r²SCAN+rVV10 predicts that F2 adsorbed on α-cristobalite SiO2(101) with 4.9 Si-CH3 per nm² (coverage 0.61 per nm², intact) (remark: not checked against measurements; at best metastable, as a reacted form is lower in r2SCAN+rVV10) has an adsorption energy, defined as E(adsorbate/surface) − E(surface) − E(free adsorbate) of -0.21 eV.